First-principles data

Task: estimate the harmonic transition-state theory on RPBE//rev-vdW-DF2 result for NbI2(a) → NbI(a) + I(a) on the Si-terminated (10-12) face of NbSi2.
Answer: log10 kb (s⁻¹ per site, unit coverages) at 300 °C 9.5

Q: What does harmonic transition-state theory on optB88-vdW//rev-vdW-DF2 give for SiI4(ads) → SiI3(ads) + I(ads) on tetragonal MoSi2(112) (Si termination, Si precoverage 7.3 nm⁻²) (slab area 1.24 × 10⁻¹⁴ cm² per cell) (remark: the same calculation in rev-vdW-DF2 missed its lab check on clean surfaces' barriers; the surface itself rearranges; the layer rearranges into a lower form than its reference; the search may have missed a lower arrangement of the layer)?
A: The log10 kb (s⁻¹ per site, unit coverages) at 300 °C is -1.1.

Q: What does harmonic transition-state theory on optB88-vdW//rev-vdW-DF2 give for the reaction Co(acac)3* + H* → Co(acac)2* + Hacac* on Al/Co-terminated CoAl(110) (Hacac: acetylacetone (enol), acac: acetylacetonate) (remark: the same calculation in rev-vdW-DF2 missed its lab check on barriers; DFT didn't follow the whole path)?
A: The log10 kb (s⁻¹ per site, unit coverages) at 300 °C is -0.8.

Task: estimate the harmonic transition-state theory on RPBE//rev-vdW-DF2 result for MoO2Br2* dissociation to MoOBr2* + O* at the (321) surface of molybdenum (remark: a pose with a barely broken bond is lower; it probably has a faster way to split; further bonds break past the saddle).
Answer: log10 kb (s⁻¹ per site, unit coverages) at 300 °C 8.5